DFT results

HSE06 predicts that interstitial O near the Al2SiO5/GaN(0001) interface (5.4 Å into the GaN from interface 2, the N face, (000-1), of GaN against Al2SiO5, bonded to 4 Ga at charge +2, bonded to 3 Ga at charge -2) (remark: one site in one model; includes a wider rearrangement of the stack; the defect moves or rebonds away from this site; this method missed its lab check) has a Fermi level position above the GaN VBM where the stable charge state changes between +2 and +1 of 1.49 eV, an E_CBM(GaN) − ε(+2/+1) of 1.72 eV, a (+2/+1) charge transition level above the VBM of amorphous Al2SiO5 of 2.44 eV, an E_CBM(a-Al2SiO5) − ε(+2/+1) of 3.28 eV, a Fermi level position above the GaN VBM where the stable charge state changes between +1 and 0 of 1.59 eV and an E_CBM(GaN) − ε(+1/0) of 1.62 eV.

HISS gives an N vacancy decorated with 2 H atoms in the interfacial region of Al2O3 on GaN(0001) (0.9 Å into the GaN from interface 2, the N face, (000-1), of GaN against Al2O3) (remark: one site in one model; a metastable level in HSE06; the passivant doesn't stay bonded at the defect; includes a wider rearrangement of the stack; the defect moves or rebonds away from this site; an unsure charge correction; the same calculation in HSE06 missed its lab check) a Fermi level position above the GaN VBM where the stable charge state changes between +5 and +4 of 2.81 eV.

TASK predicts that an N vacancy with added H near the interface of SiO2 on the polar faces of GaN (3.9 Å into the GaN from interface 1, the Ga face, (0001), of GaN against SiO2) (remark: one site in one model; the passivant doesn't stay bonded at the defect; the same calculation in HSE06 missed its lab check) has a Fermi level position above the GaN VBM where the stable charge state changes between +2 and 0 of 1.69 eV.

r²SCAN gives interstitial H near the HfO2/GaN(0001) interface (1.0 Å into the amorphous HfO2 from interface 1, the Ga face, (0001), of GaN against HfO2, bonded to 1 O at charge +1, bonded to 2 Hf at charge -1) (remark: one site in one model; one charge is only metastable; the H stays a proton, with its electrons on the stack's own atoms; the same calculation in HSE06 missed its lab check) a Fermi level position above the GaN VBM where the stable charge state changes between +1 and 0 of 3.19 eV.

r²SCAN predicts that near-interface V_Ga, fully strained (pseudomorphic) Al0.25Ga0.75N on GaN(0001) (3.6 Å into the GaN from interface 1, the Ga face, (0001), of GaN against Al0.25Ga0.75N, at a site bonded to 4 N) (remark: one site in one model; the defect moves or rebonds away from this site; the same calculation in HSE06 missed its lab check) has a Fermi level position above the GaN VBM where the stable charge state changes between +3 and 0 of 0.13 eV.